CdGePSb in Cc, P1 order with 67% unlike pairs by PBE0 (remark: doubtful: it includes the strain energy of another functional's geometry) => energy relative to the I212121 order -28.85 meV/atom
AgInTeSe in Cc, ordered, space group P1, 67% unlike pairs by HSE06 => energy relative to the I212121 order -4.140 meV/atom
KAlSeTe in P21 by LDA (remark: doubtful: it includes the strain energy of another functional's geometry) => energy relative to the I212121 order -16.96 meV/atom
CuAlSSe in P1, ordered, space group P1, 58% unlike pairs by PBEsol (remark: doubtful: it relaxed to a cell whose proportions differ from the given one's by over 8%) => energy relative to the I212121 order 0.054 meV/atom
AgPAsN in C2, C2 order with 36% unlike pairs by SevenNet-l3i5 (machine-learned potential) (remark: doubtful: the cells may differ in a second way, such as a distortion that only some of them made, so their differences needn't come from the stated change) => energy relative to the I212121 order -80.02 meV/atom
MgSiAsP in Cc, ordered, space group P1, 67% unlike pairs by LDA (remark: doubtful: it includes the strain energy of another functional's geometry) => energy relative to the I212121 order -2.523 meV/atom
MgGeSbAs in P1 by HSE06 (remark: doubtful: it includes the strain energy of another functional's geometry) => energy relative to the I212121 order 62.73 meV/atom
TiSSe in Pc by vdW-DF-cx (remark: doubtful: it includes the strain energy of another functional's geometry) => energy relative to the I212121 order -0.029 meV/atom
AgGaSO in P1, ordered, space group P1, 55% unlike pairs by HSE06 (remark: doubtful: it includes the strain energy of another functional's geometry) => energy relative to the I212121 order 1.653 meV/atom
MgSnCSe in Amm2 by PBEsol => energy relative to the I212121 order 32.08 meV/atom